Simulation summary

isolated H⁰–Mn⁰ atom pair, lowest electronic state found, relative to the separate atoms / scalar-relativistic LDA (remark: not checked against measurements) / interatomic potential energy U(r) at r = 0.05 Å: 5046.5 eV / interatomic potential energy U(r) at r = 0.07 Å: 3202.8 eV / interatomic potential energy U(r) at r = 0.1 Å: 1901.8 eV / interatomic potential energy U(r) at r = 0.125 Å: 1345.0 eV / interatomic potential energy U(r) at r = 0.15 Å: 1001.2 eV / interatomic potential energy U(r) at r = 0.2 Å: 607.2 eV
isolated Cd⁰–La⁰ atom pair, lowest electronic state found, relative to the separate atoms / scalar-relativistic PBE0 (remark: not checked against measurements) / interatomic potential energy U(r) at r = 0.35 Å: 9731.3 eV / interatomic potential energy U(r) at r = 0.4 Å: 6792.8 eV / interatomic potential energy U(r) at r = 0.45 Å: 4876.0 eV / interatomic potential energy U(r) at r = 0.5 Å: 3585.0 eV / interatomic potential energy U(r) at r = 0.6 Å: 1985.7 eV / interatomic potential energy U(r) at r = 0.7 Å: 1164.3 eV
isolated Cr⁰–Rh⁰ atom pair, lowest electronic state found, relative to the separate atoms / scalar-relativistic PBE0 (remark: not checked against measurements) / interatomic potential energy U(r) at r = 0.25 Å: 10987.0 eV / interatomic potential energy U(r) at r = 0.3 Å: 7143.2 eV / interatomic potential energy U(r) at r = 0.35 Å: 4784.7 eV / interatomic potential energy U(r) at r = 0.4 Å: 3338.2 eV / interatomic potential energy U(r) at r = 0.45 Å: 2392.5 eV / interatomic potential energy U(r) at r = 0.5 Å: 1757.8 eV
isolated Sc⁰–Ga⁰ atom pair, lowest electronic state found, relative to the separate atoms / scalar-relativistic Hartree-Fock (remark: not checked against measurements) / interatomic potential energy U(r) at r = 1.1 Å: 68.09 eV / interatomic potential energy U(r) at r = 1.2 Å: 46.08 eV / interatomic potential energy U(r) at r = 1.3 Å: 31.58 eV / interatomic potential energy U(r) at r = 1.4 Å: 21.97 eV / interatomic potential energy U(r) at r = 1.5 Å: 15.54 eV / interatomic potential energy U(r) at r = 1.6 Å: 11.11 eV
isolated He⁰–Ir⁰ atom pair, lowest electronic state found, relative to the separate atoms / scalar-relativistic CCSD(T) (remark: not checked against measurements; lacks spin-orbit coupling, which matters here; less sure, as one determinant describes the pair poorly) / interatomic potential energy U(r) at r = 1.5 Å: 1.486 eV / interatomic potential energy U(r) at r = 2.2 Å: 0.454 eV
isolated Cl⁰–Zn⁰ atom pair, lowest electronic state found, relative to the separate atoms / scalar-relativistic PBE0 (remark: not checked against measurements) / interatomic potential energy U(r) at r = 0.2 Å: 9609.7 eV / interatomic potential energy U(r) at r = 0.25 Å: 5976.6 eV / interatomic potential energy U(r) at r = 0.3 Å: 3854.0 eV / interatomic potential energy U(r) at r = 0.35 Å: 2589.8 eV / interatomic potential energy U(r) at r = 0.4 Å: 1816.6 eV / interatomic potential energy U(r) at r = 0.45 Å: 1324.6 eV
isolated Sr⁰–La⁰ atom pair, lowest electronic state found, relative to the separate atoms / scalar-relativistic Hartree-Fock (remark: not checked against measurements) / interatomic potential energy U(r) at r = 1.4 Å: 68.44 eV / interatomic potential energy U(r) at r = 1.5 Å: 49.23 eV / interatomic potential energy U(r) at r = 1.6 Å: 35.83 eV / interatomic potential energy U(r) at r = 1.8 Å: 19.06 eV / interatomic potential energy U(r) at r = 2 Å: 10.23 eV / interatomic potential energy U(r) at r = 2.2 Å: 5.543 eV
an isolated pair of neutral Li and K atoms, lowest electronic state found, relative to the separate atoms / scalar-relativistic MP2 (remark: not checked against measurements) / interatomic potential energy U(r) at r = 1.2 Å: 12.61 eV / interatomic potential energy U(r) at r = 1.3 Å: 8.817 eV / interatomic potential energy U(r) at r = 1.4 Å: 6.287 eV / interatomic potential energy U(r) at r = 1.5 Å: 4.590 eV / interatomic potential energy U(r) at r = 1.6 Å: 3.432 eV / interatomic potential energy U(r) at r = 1.8 Å: 2.024 eV
an isolated pair of neutral Ni and Hf atoms, lowest electronic state found, relative to the separate atoms / scalar-relativistic MP2 (remark: not checked against measurements; lacks spin-orbit coupling, which matters here; far from CCSD(T), as second order isn't enough) / interatomic potential energy U(r) at r = 1.3 Å: 22.16 eV / interatomic potential energy U(r) at r = 1.4 Å: 10.55 eV / interatomic potential energy U(r) at r = 1.6 Å: -0.460 eV / interatomic potential energy U(r) at r = 1.8 Å: -4.511 eV
isolated F⁰–Cs⁰ atom pair, lowest electronic state found, relative to the separate atoms / scalar-relativistic LDA (remark: not checked against measurements) / interatomic potential energy U(r) at r = 0.5 Å: 950.8 eV / interatomic potential energy U(r) at r = 0.6 Å: 546.3 eV / interatomic potential energy U(r) at r = 0.7 Å: 335.7 eV / interatomic potential energy U(r) at r = 0.8 Å: 207.9 eV / interatomic potential energy U(r) at r = 0.9 Å: 125.4 eV / interatomic potential energy U(r) at r = 1 Å: 74.39 eV
isolated C⁰–Cr⁰ atom pair, lowest electronic state found, relative to the separate atoms / scalar-relativistic Hartree-Fock (remark: not checked against measurements) / interatomic potential energy U(r) at r = 0.8 Å: 58.13 eV / interatomic potential energy U(r) at r = 0.9 Å: 33.44 eV / interatomic potential energy U(r) at r = 1 Å: 19.84 eV / interatomic potential energy U(r) at r = 1.1 Å: 11.93 eV / interatomic potential energy U(r) at r = 1.2 Å: 7.573 eV / interatomic potential energy U(r) at r = 1.3 Å: 5.090 eV
isolated Na⁰–Cs⁰ atom pair, lowest electronic state found, relative to the separate atoms / scalar-relativistic CCSD(T) (remark: not checked against measurements) / interatomic potential energy U(r) at r = 3.25 Å: -0.416 eV
isolated Mn⁰–Rb⁰ atom pair, lowest electronic state found, relative to the separate atoms / scalar-relativistic CCSD(T) (remark: not checked against measurements) / interatomic potential energy U(r) at r = 3.5 Å: -0.017 eV
isolated P⁰–W⁰ atom pair, lowest electronic state found, relative to the separate atoms / scalar-relativistic PBE0 (remark: not checked against measurements) / interatomic potential energy U(r) at r = 0.6 Å: 847.7 eV / interatomic potential energy U(r) at r = 0.7 Å: 499.8 eV / interatomic potential energy U(r) at r = 0.8 Å: 308.7 eV
isolated Tc⁰–Au⁰ atom pair, lowest electronic state found, relative to the separate atoms / scalar-relativistic PBE0 (remark: not checked against measurements) / interatomic potential energy U(r) at r = 0.4 Å: 7722.8 eV / interatomic potential energy U(r) at r = 0.45 Å: 5372.2 eV / interatomic potential energy U(r) at r = 0.5 Å: 3822.4 eV / interatomic potential energy U(r) at r = 0.6 Å: 2088.2 eV / interatomic potential energy U(r) at r = 0.7 Å: 1209.2 eV / interatomic potential energy U(r) at r = 0.8 Å: 710.8 eV
isolated Al⁰–Sb⁰ atom pair, lowest electronic state found, relative to the separate atoms / scalar-relativistic ωB97M-V (remark: not checked against measurements) / interatomic potential energy U(r) at r = 1.2 Å: 47.66 eV / interatomic potential energy U(r) at r = 1.3 Å: 32.23 eV / interatomic potential energy U(r) at r = 1.4 Å: 21.81 eV / interatomic potential energy U(r) at r = 1.5 Å: 14.54 eV / interatomic potential energy U(r) at r = 1.6 Å: 9.402 eV / interatomic potential energy U(r) at r = 1.8 Å: 3.220 eV